Calculated properties

With r²SCAN+rVV10, we obtain for a free-standing (100) slab of monoclinic (P21/c) ZrO₂ with 6 cation layers (2 F in place of one O, substitution density 2 per 28 Å² on each surface) (remark: not checked against measurements) a mean surface M–(μ_2-F) bond distance of 2.15 Å, an avg. Bader charge of surface F (CN = 2) of -0.75 e, a mean surface M–(μ_4-O) bond distance of 2.21 Å and an avg. Bader charge of surface O (CN = 4) of -1.35 e.